Computed values

CoMnO6Y2 (P-6m2, hexagonal), ε_biax = -2% in the (11-20) plane by PBEsol (remark: not the ground state; doubtful: the cells may differ in a second way, such as a distortion that only some of them made, so their differences needn't come from the stated change) => average volume per atom 12 Å³/atom